{"formula": "Ti2SnN3Br", "sg": "P4/mmm", "case": "(110) surface, 6.5 Å film", "xc": "GGA-PBEsol", "mean distance to the nearest neighbour [Å]": 2.156, "distance between the film's outermost nuclei [Å]": 6.055, "shortest distance between two atoms [Å]": 1.943}
{"formula": "TaSi2", "case": "(0001)-oriented slab, around 9 angstroms thick, outermost silicon swapped out for tin", "xc": "GGA-PBEsol", "mean distance to the nearest neighbour [Å]": 2.599, "height between the outermost atoms [Å]": 7.687, "distance from a replaced site to the nearest atom of the rest of the film [Å]": 2.835}
{"formula": "trigonal Te", "sg": "No. 154", "case": "(10-11) surface plane, slab thickness = 14.8 Å", "xc": "LDA", "mean distance to the nearest neighbour [Å]": 2.890, "distance between the film's outermost nuclei [Å]": 12.97, "shortest distance between two atoms [Å]": 2.741}
{"formula": "Ta3Cu", "sg": "No. 221", "case": "(111) surface plane, slab thickness = 7.0 Å", "xc": "GGA-PBEsol", "mean distance to the nearest neighbour [Å]": 2.776, "distance between the film's outermost nuclei [Å]": 4.532, "shortest distance between two atoms [Å]": 2.762}